Calculated properties

r²SCAN run on UThLa6O8Te5 (space group I4mm, No. 107) finished: mean atomic volume = 22.1 A^3/atom